First-principles data

According to optB88-vdW//rev-vdW-DF2, an adlayer of CO on Co/Si-terminated CoSi(100) (1.17 nm² cell) (remark: not checked against measurements) has a mean adsorption energy per adsorbate at 11.9 per nm² (negative values mean binding) of -1.03 eV. At the RPBE//rev-vdW-DF2 level, C2H4 overlayer on Rh(211) (surface cell area 1.07 nm²) shows a mean adsorption energy per adsorbate at 0.9 per nm² (negative values mean binding) of -0.93 eV, a mean adsorption energy per adsorbate at 1.9 per nm² (negative values mean binding) of -0.89 eV, a mean adsorption energy per adsorbate at 2.8 per nm² (negative values mean binding) of -0.88 eV, a mean adsorption energy per adsorbate at 3.7 per nm² (negative values mean binding) of -0.67 eV, a mean adsorption energy per adsorbate at 4.7 per nm² (negative values mean binding) of -0.52 eV and a mean adsorption energy per adsorbate at 5.6 per nm² (negative values mean binding) of -0.38 eV. At the r2SCAN+rVV10//rev-vdW-DF2 level, an adlayer of AlCl on Ru(0001) (1.02 nm² cell) (remark: not checked against measurements; at best metastable in rev-vdW-DF2; lies above a mixture of thinner and denser layers in rev-vdW-DF2) shows a mean adsorption energy per adsorbate at 10.8 per nm² (negative values mean binding) of -3.54 eV. At the r2SCAN+rVV10//rev-vdW-DF2 level, the NH3 adlayer on the Mo/Si-terminated (110) surface of tetragonal MoSi2 (surface cell area 1.25 nm²) (remark: not checked against measurements; a forced packing, past saturation; the program warned about an electronic state) shows a mean adsorption energy per adsorbate at 6.4 per nm² (negative values mean binding) of -0.75 eV and a mean adsorption energy per adsorbate at 7.2 per nm² (negative values mean binding) of -0.62 eV. According to optB88-vdW//rev-vdW-DF2, an adlayer of chd on Ir(211) (1.82 nm² cell, chd: 1,3-cyclohexadiene) (remark: not checked against measurements; a forced packing, past saturation) has a mean adsorption energy per adsorbate at 4.4 per nm² (negative values mean binding) of -1.00 eV. At the rev-vdW-DF2 level, an adlayer of NO on Al-terminated γ-TiAl(110) (surface cell area 1.37 nm²) (remark: not checked against measurements; at best metastable in rev-vdW-DF2) shows a mean adsorption energy per adsorbate at 4.4 per nm² (negative values mean binding) of -3.43 eV and a mean adsorption energy per adsorbate at 9.5 per nm² (negative values mean binding) of -3.02 eV. According to RPBE//rev-vdW-DF2, an adlayer of NO on Si-terminated TiSi(210) (axes b < c < a) (0.97 nm² cell) (remark: not checked against measurements; at best metastable in rev-vdW-DF2) has a mean adsorption energy per adsorbate at 5.1 per nm² (negative values mean binding) of -2.09 eV and a mean adsorption energy per adsorbate at 6.2 per nm² (negative values mean binding) of -1.91 eV. At the rev-vdW-DF2 level, an adlayer of PF3 on Al/Co-terminated CoAl(110) (0.91 nm² cell) (remark: not checked against measurements; a forced packing, past saturation) shows a mean adsorption energy per adsorbate at 6.6 per nm² (negative values mean binding) of -1.14 eV.